zinc-blende GaP [F-43m], Si on Ga's site, charge +1 by r2SCAN -> displacement of Si from the lattice site 0.00 Å
SiI3N(CH3)2 adsorbed on Si-terminated TiSi(210) (axes b < c < a) by rev-vdW-DF2 -> zero-point energy change on adsorption 0.01 eV, net Bader charge on the adsorbate -0.17 e, work function change on adsorption (one adsorbate per 0.97 nm²) -0.47 eV, highest harmonic wavenumber of the adsorbate 3024 cm-1
C on B's site beside an adatom of H in free-standing monolayer h-BN by HSE06 (remark: the carrier is lower when delocalised; such values missed their lab check) -> transition level above valence band (0/-1) 6.44 eV, transition level relative to the vacuum level (0/-1) -0.12 eV
O adsorbed on clean Ru(10-10), coverage 1.1 nm⁻², reaction O(g) → O(surface), surface unit cell of 0.92 nm² by rev-vdW-DF2//r2SCAN+rVV10 (remark: r2SCAN+rVV10 missed its lab check; its electronic state is in doubt; r2SCAN+rVV10's magnetism here may be an artefact) -> mean reaction energy (from zero up to this coverage) -5.94 eV
GaAs [F-43m], interstitial He at the antiphase boundary on (110), after sliding sideways from the ideal structure, charge 0 by r2SCAN (VASP) -> Bader charge of He (on the lowest site in the fault) -0.1 e, shortest He-Ga distance (on the lowest site in the fault) 2.466 Å, Bader charge of He (far from the fault) -0.1 e, shortest He-Ga distance (far from the fault) 2.506 Å, relaxation volume (far from the fault) 3.8 Å³
hydrogen-terminated Al0.25Ga0.75N(000-1) surface, reaction Mg(C5H5)2(g) + H* → MgC5H5* + C5H6(g) (exchange with a surface group; the molecule's C atom bonds to the surface group's H atom, and the rest of the molecule stays on the surface) at a surface N atom, θ_H = 0.75 ML, cell area 1.04 nm² by RPBE//r2SCAN+rVV10 (remark: not checked against measurements; crowded by its periodic images; one random arrangement of the alloy) -> activation barrier (from an intermediate) 1.24 eV, transition-state energy (relative to the separated reactants) 1.76 eV, reverse barrier (from an intermediate) 0.24 eV
Al2Y intermetallic [Fd-3m] by PBEsol (remark: not checked against measurements) -> squared Drude plasma energy 12.5 eV²
an O vacancy holding one H in amorphous Ga-Zn oxide (Ga:Zn = 1:5) by HSE06 (relaxed in HSE06) (remark: a learned potential made the glass; not checked against measurements; leaves out levels buried in the valence band; some of its traps are shallow in r2SCAN, and may ionise in a larger cell) -> standard deviation over sites of the filled Kohn-Sham defect level (charge -1) 0.40 eV
niobium boride Nb3B2 [P4/mbm] by rev-vdW-DF2 -> shortest B-B distance 1.848 Å, shortest B-Nb distance 2.453 Å, shortest Nb-Nb distance 2.810 Å
W(110) (clean surface), reaction Ta(NMe2)5 → Ta(NMe2)4* + NMe2* (Ta(NMe2)5 = pentakis(dimethylamido)tantalum) at a full inhibitor layer of (dimethylamino)trimethylsilane (bound by SiMe3(NMe2) → SiC5H14N* + ½ H2; 2.0 per nm²), less one molecule per cell,, 1.48 nm² surface unit cell by rev-vdW-DF2//r2SCAN+rVV10 (remark: not checked against measurements; a product has no bond to the surface, and might desorb) -> reaction energy (from the separated reactants to the adsorbed products) -0.90 eV
bond cleavage in isolated CoH⁻ to give Co + H⁻ by ωB97M-V//ωB97X-D3(BJ) (remark: not checked against measurements; a ground state's spin is unsure) -> dissociation energy at 0 K 2.57 eV
O vacancy near the monoclinic-HfO2(001)/amorphous-SiO2 interface, 0.7 Å from interface 1 in m-HfO2 by r2SCAN (remark: one site in one model; shallow levels aren't counted) -> stable charge with the Fermi level at the VBM of monoclinic HfO2 2 e, stable charge with the Fermi level at the CBM of monoclinic HfO2 0.00 e
isolated system of one neutral hydrogen atom and one neutral rhodium atom, lowest state found, E(AB) − E(A) − E(B) by scalar-relativistic Hartree-Fock (remark: not checked against measurements) -> interaction energy (1.2 Å apart) 0.667 eV, interaction energy (1.3 Å apart) -0.391 eV
gaseous TiCpF, name: (cyclopentadienyl)fluorotitanium by B2GP-PLYP-D3(BJ)//ωB97X-D3(BJ) (remark: the singlet is spin-contaminated, so the true gap is probably about twice this) -> electronic energy of the singlet relative to the triplet 0.32 eV
Pt(111)/wz-ZnO(0001)/Pt(111) heterostructure under short-circuit conditions, 8 cation planes thick, fcc Pt strained to fit the film, abrupt single-domain model, at the interface that the polarization points toward by r2SCAN+rVV10 (remark: not checked against measurements) -> areal density of contacts from the film's Zn to the electrode's Pt 25.9 per nm², shortest length of contacts from the film's Zn to the electrode's Pt 2.54 Å, mean length of contacts from the film's Zn to the electrode's Pt 2.72 Å
clean (001)-oriented monoclinic HfO2 surface, surface Hf atom (bonded to 6 O; 1.1 Å below the surface's top heavy atom; one of 4 alike) by r2SCAN on r2SCAN+rVV10 geometries (remark: the surface is metastable, as it has a lower form) -> Bader charge of Hf (ground state) 2.59 e, Bader charge of Hf (with the core hole, counting its charge) 2.73 e